Relaxed structures from a DFT study of a regular Ga-O bond near the interface of Al2O3 on GaN(0001)

They can include metastable forms and reference structures, such as a clean host or a free molecule. Learned potentials proposed many of the starting structures, and made any amorphous part.

A reaction's end (Al52FGa75H5N75O79), relaxed in HSE06:
287
Lattice="11.4785 0 0 -0.4415 11.47 0 -0.3313 -0.3754 23.6772" pbc="T T T"
N 7.863 5.497 0.045
N 0.792 10.088 0.034
N 8.746 2.455 0.117
N 2.531 4.009 0.072
N 10.956 4.786 0.121
N 6.541 0.175 0.228
N 0.338 1.689 0.188
N 4.747 6.268 0.163
N 6.961 8.554 0.15
N 3.902 9.367 0.182
N 1.685 7.066 0.254
N 10.043 7.833 0.301
N 9.152 10.886 0.285
Ga 5.162 1.483 0.671
Ga 2.16 2.199 0.694
Ga 7.362 3.738 0.678
Ga 4.313 4.474 0.749
Ga 2.544 10.631 0.736
Ga 10.48 3.011 0.769
Ga 1.226 5.246 0.796
Ga 9.581 6.003 0.804
Ga 6.555 6.752 0.77
Ga 3.482 7.576 0.817
Ga 0.343 8.359 0.834
Ga 5.669 9.831 0.818
Ga 10.966 11.34 0.792
Ga 8.301 0.732 0.852
Ga 8.682 9.082 0.888
N 5.195 1.453 2.657
N 2.121 2.212 2.659
N 10.509 2.982 2.716
N 7.404 3.738 2.674
N 4.317 4.498 2.706
N 1.236 5.27 2.737
N 6.539 6.794 2.727
N 2.549 10.633 2.698
N 10.961 11.385 2.733
N 8.295 0.701 2.775
N 9.62 6.023 2.75
N 3.447 7.57 2.75
N 0.362 8.339 2.766
N 8.73 9.097 2.806
N 5.659 9.864 2.753
Ga 3.441 0.95 3.331
Ga 0.364 1.711 3.349
Ga 5.649 3.225 3.332
Ga 6.515 0.194 3.364
Ga 8.736 2.494 3.368
Ga 2.56 3.984 3.352
Ga 10.95 4.758 3.381
Ga 7.85 5.509 3.36
Ga 4.774 6.279 3.354
Ga 1.683 7.051 3.387
Ga 10.067 7.81 3.387
Ga 6.963 8.576 3.402
Ga 3.881 9.367 3.358
Ga 0.805 10.123 3.392
Ga 9.185 10.892 3.389
N 6.53 0.194 5.311
N 3.44 0.958 5.285
N 0.364 1.717 5.302
N 8.755 2.483 5.322
N 5.657 3.24 5.29
N 2.559 3.993 5.305
N 10.953 4.762 5.33
N 7.867 5.531 5.31
N 4.78 6.298 5.304
N 1.683 7.051 5.333
N 10.078 7.819 5.336
N 6.983 8.598 5.343
N 3.889 9.369 5.302
N 0.8 10.124 5.335
N 9.193 10.892 5.331
Ga 5.201 1.462 5.943
Ga 7.421 3.753 5.947
Ga 4.327 4.513 5.929
Ga 3.458 7.581 5.932
Ga 2.574 10.649 5.943
Ga -0.082 -0.057 5.959
Ga 8.302 0.694 5.953
Ga 2.121 2.217 5.971
Ga 10.523 2.98 5.976
Ga 1.24 5.26 5.966
Ga 9.629 6.036 5.967
Ga 6.548 6.806 5.952
Ga 0.363 8.334 5.971
Ga 8.762 9.104 5.967
Ga 5.652 9.88 5.954
N -0.075 -0.048 7.901
N 8.312 0.687 7.904
N 5.197 1.47 7.887
N 2.117 2.221 7.933
N 10.534 2.978 7.938
N 7.433 3.764 7.893
N 4.324 4.53 7.874
N 1.234 5.251 7.922
N 9.636 6.04 7.921
N 6.569 6.83 7.894
N 3.466 7.592 7.873
N 0.381 8.335 7.928
N 8.792 9.108 7.919
N 5.659 9.892 7.899
N 2.58 10.66 7.878
Ga 6.532 0.217 8.54
Ga 8.751 2.473 8.526
Ga 5.654 3.254 8.495
Ga 4.796 6.32 8.494
Ga 1.724 7.033 8.5
Ga 7.006 8.631 8.518
Ga 3.884 9.383 8.53
Ga 0.821 10.159 8.504
Ga 3.445 0.954 8.583
Ga 0.368 1.698 8.621
Ga 2.582 3.998 8.565
Ga 10.936 4.768 8.589
Ga 7.868 5.546 8.563
Ga 10.093 7.809 8.569
Ga 9.215 10.9 8.565
N 5.656 3.276 10.416
N 4.815 6.346 10.414
N 1.749 6.986 10.446
N 0.828 10.164 10.425
N 6.515 0.26 10.483
N 3.42 0.957 10.533
N 8.748 2.478 10.458
N 2.608 4.008 10.54
N 7.855 5.559 10.525
N 7.041 8.685 10.453
N 3.878 9.405 10.467
N 9.242 10.908 10.518
N 0.364 1.674 10.622
N 10.906 4.762 10.568
N 10.15 7.79 10.559
Ga 0.496 8.35 10.917
Ga 5.661 9.935 11.041
Ga 8.299 0.696 11.149
Ga 5.176 1.534 11.143
Ga 10.476 2.947 11.125
Ga 7.408 3.744 11.052
Ga 4.405 4.579 11.057
Ga 1.236 5.25 11.096
Ga 6.546 6.893 11.084
Ga 3.493 7.622 11.1
Ga 8.828 9.134 11.113
Ga 2.145 2.237 11.222
Ga 2.55 10.632 11.229
Ga -0.043 -0.161 11.262
Ga 9.58 6.039 11.289
F 1.806 8.719 12.338
H 8.356 0.664 12.69
O 6.685 7.421 12.844
O 4.885 1.883 12.924
O 7.314 3.367 12.874
O 4.819 4.733 12.91
O 1.032 5.093 12.938
O 4.053 7.472 12.851
O 5.391 10.004 12.868
O 9.167 8.984 12.954
O 1.816 2.493 13.076
O 10.345 2.961 13.057
O 9.051 6.131 13.137
O -0.186 10.716 13.072
O 2.605 11.034 13.115
H 1.015 8.233 13.417
Al 5.605 3.268 13.737
Al 8.225 7.699 13.696
Al 0.425 3.579 13.784
O 0.212 7.792 13.803
Al 5.369 8.385 13.8
Al 8.694 2.864 13.872
Al 4.151 6.057 13.884
Al 4.217 10.889 13.895
Al 10.587 9.333 14.132
Al 1.594 -0.179 14.312
Al 0.843 6.213 14.361
Al 2.761 2.492 14.6
O 2.605 6.124 14.733
O 8.584 1.305 14.759
O 11.022 5.016 14.813
Al 9.252 5.672 14.915
O 6.988 8.638 14.88
O 4.258 9.407 14.941
O 4.103 3.588 15.024
O 5.446 0.464 15.055
O 0.32 0.906 15.088
O 5.156 6.861 15.059
O 8.865 3.965 15.198
O 9.495 7.544 15.161
O 2.918 0.868 15.326
O 6.581 2.949 15.254
O 0.736 9.848 15.312
O 9.449 10.261 15.276
Al 10.087 0.539 15.379
O 1.288 3.225 15.403
Al 6.952 1.161 15.609
O 7.519 5.903 15.79
Al 7.955 9.642 15.983
Al 6.52 7.327 16.149
Al 7.411 4.172 16.337
O 0.802 6.365 16.391
Al 4.416 0.853 16.527
Al 2.527 6.481 16.456
Al 0.593 1.959 16.643
Al -0.178 4.939 16.584
Al 4.056 9.156 16.632
O 7.219 11.092 16.564
Al 4.333 3.94 16.754
O 2.552 8.209 16.83
O 10.291 1.43 16.867
Al 0.994 9.189 16.896
O 9.8 5.788 17.04
Al 9.578 7.56 17.023
O 7.956 8.294 17.141
O 6.097 1.418 17.233
O 5.297 8.047 17.349
O 3.787 2.379 17.36
O 5.896 4.481 17.422
O 3.223 5.212 17.444
O 10.815 8.788 17.434
O 3.926 10.736 17.454
O -0.029 3.521 17.572
O 8.493 3.793 17.806
Al 7.11 0.353 18.089
O 1.436 1.346 18.105
Al 9.535 2.428 18.07
O 1.549 9.857 18.499
Al 9.061 5.321 18.726
O 8.466 1.152 18.78
O 9.676 7.212 19.041
Al 3.362 2.343 19.072
Al 5.049 7.673 19.067
Al 10.252 9.252 19.11
Al 1.498 -0.022 19.215
Al 5.886 4.642 19.24
O 5.873 10.761 19.244
Al 4.051 10.631 19.35
O -0.655 10.973 19.308
Al 0.296 3.427 19.422
O 2.132 3.66 19.384
Al 2.9 5.321 19.368
O 4.627 6.008 19.438
O 1.608 6.63 19.359
O 3.714 8.789 19.425
O 8.667 10.09 19.355
O 10.537 2.16 19.539
O 10.688 4.93 19.521
O 3.374 0.601 19.605
Al 1.911 8.434 19.647
Al 9.839 0.455 19.688
O 4.833 3.268 19.727
O 7.532 5.196 19.729
Al -0.235 6.654 19.853
O 6.476 8.079 19.942
Al 7.094 9.668 19.862
O 0.098 8.486 20.096
O 1.561 -0.288 21.138
O 0.528 3.597 21.33
O 3.013 5.161 21.296
O 3.948 10.608 21.312
O 9.305 0.606 21.419
O 6.734 2.083 21.369
O 3.394 2.283 21.534
O 5.798 4.78 21.544
O 2.022 8.624 21.466
Al 5.253 2.941 21.598
O 8.954 3.849 21.597
O 10.78 6.319 21.588
O 7.228 9.746 21.631
Al 3.149 0.448 21.673
Al 7.599 5.127 21.672
O 8.013 6.917 21.736
O 4.817 7.643 21.747
O 10.015 9.253 21.751
Al 0.461 9.583 21.765
Al 8.35 2.123 21.91
Al 2.23 3.647 21.861
Al 10.6 4.512 21.912
Al 6.62 8.061 21.893
Al 4.463 5.9 21.978
Al 3.645 8.995 22.005
Al 8.749 10.46 22.148
Al 9.616 7.523 22.158
H -0.017 1.295 22.846
H 6.249 -0.228 22.886
H 1.349 6.721 22.914
N 3.093 0.515 23.644
N 5.26 2.868 23.654
